{"formula": "high-pressure (VO)₂P₂O₇", "xc": "r2SCAN+U", "rms displacement along one axis at 0 K (V) [Å]": 0.037, "rms displacement along one axis at 0 K (P) [Å]": 0.038, "rms displacement along one axis at 0 K (O) [Å]": 0.057}
{"formula": "vacancy-ordered double perovskite Cs2WCl6", "sg": "Fm-3m", "xc": "r2SCAN+U+rVV10", "rms displacement along one axis at 0 K (Cs) [Å]": 0.050, "rms displacement along one axis at 0 K (W) [Å]": 0.038, "rms displacement along one axis at 0 K (Cl) [Å]": 0.063}
{"formula": "Ti₂ZnC", "sg": "No. 194", "xc": "r2SCAN meta-GGA", "rms displacement along one axis at 0 K (Ti) [Å]": 0.039, "rms displacement along one axis at 0 K (Zn) [Å]": 0.055, "rms displacement along one axis at 0 K (C) [Å]": 0.052}
{"formula": "InAlSb₂", "sg": "No. 122", "xc": "r2SCAN+rVV10", "rms displacement along one axis at 0 K (In) [Å]": 0.043, "rms displacement along one axis at 0 K (Al) [Å]": 0.055, "rms displacement along one axis at 0 K (Sb) [Å]": 0.040}
{"formula": "Cr₂AlC", "sg": "No. 166", "xc": "r2SCAN meta-GGA", "rms displacement along one axis at 0 K (Cr) [Å]": 0.038, "rms displacement along one axis at 0 K (Al) [Å]": 0.053, "rms displacement along one axis at 0 K (C) [Å]": 0.051}
{"formula": "In₂SnO₅", "sg": "No. 62", "xc": "r2SCAN meta-GGA", "rms displacement along one axis at 0 K (In) [Å]": 0.035, "rms displacement along one axis at 0 K (Sn) [Å]": 0.030, "rms displacement along one axis at 0 K (O) [Å]": 0.058}
{"formula": "LiSr3As2H", "sg": "Pnma", "xc": "r2SCAN meta-GGA", "rms displacement along one axis at 0 K (Li) [Å]": 0.088, "rms displacement along one axis at 0 K (Sr) [Å]": 0.045, "rms displacement along one axis at 0 K (As) [Å]": 0.045, "rms displacement along one axis at 0 K (H) [Å]": 0.145}
{"formula": "V₂Fe₃Ge₂", "sg": "No. 160", "xc": "r2SCAN meta-GGA", "rms displacement along one axis at 0 K (V) [Å]": 0.038, "rms displacement along one axis at 0 K (Fe) [Å]": 0.035, "rms displacement along one axis at 0 K (Ge) [Å]": 0.035}
{"formula": "KHo₂CuSe₄", "sg": "No. 63", "xc": "r2SCAN+rVV10", "rms displacement along one axis at 0 K (K) [Å]": 0.062, "rms displacement along one axis at 0 K (Ho) [Å]": 0.035, "rms displacement along one axis at 0 K (Cu) [Å]": 0.051, "rms displacement along one axis at 0 K (Se) [Å]": 0.043}
{"formula": "BaLaGaO₄", "sg": "No. 19", "xc": "r2SCAN meta-GGA", "rms displacement along one axis at 0 K (Ba) [Å]": 0.038, "rms displacement along one axis at 0 K (La) [Å]": 0.033, "rms displacement along one axis at 0 K (Ga) [Å]": 0.037, "rms displacement along one axis at 0 K (O) [Å]": 0.063}
{"formula": "Ag₂HgGeTe₄", "sg": "No. 82", "xc": "r2SCAN+rVV10", "rms displacement along one axis at 0 K (Ag) [Å]": 0.055, "rms displacement along one axis at 0 K (Hg) [Å]": 0.049, "rms displacement along one axis at 0 K (Ge) [Å]": 0.045, "rms displacement along one axis at 0 K (Te) [Å]": 0.044}
{"formula": "AuCrTe₄", "sg": "No. 10", "xc": "r2SCAN+rVV10", "rms displacement along one axis at 0 K (Au) [Å]": 0.036, "rms displacement along one axis at 0 K (Cr) [Å]": 0.044, "rms displacement along one axis at 0 K (Te) [Å]": 0.039}